O24Pb8Ti7V [Pm-3m] was studied in DFT-HSE06, where its formation energy from the elements equals -2.28 eV atom⁻¹.

Within DFT-r2SCAN, CsNdO8W2 [C2/c] is found to have a formation energy from the elements of -2.75 eV atom⁻¹.

orthorhombic InS [Pnnm] was studied in HSEsol, where its formation energy from the elements equals -0.64 eV atom⁻¹. When it is measured, the formation enthalpy is -33.6 kcal/mol (298 K, combustion calorimetry).

Within DFT-r2SCAN, Al2Au2Ce [P4/nmm] is found to have a formation energy from the elements of -0.79 eV atom⁻¹.

MoO12Se3Y2 [P-1] was studied in DFT-r2SCAN, where its formation energy from the elements equals -2.07 eV atom⁻¹.

RbK3(TeO3)2 [P-3] was studied in r²SCAN+rVV10, where its formation energy from the elements equals -1.68 eV atom⁻¹.

Within DFT-r2SCAN, B3Mn5 [I4/mcm] is found to have a formation energy from the elements of -0.31 eV atom⁻¹.

Within r²SCAN+rVV10, Cd4CuSb16Sn8Zn3 [I-4] is found to have a formation energy from the elements of -0.04 eV atom⁻¹.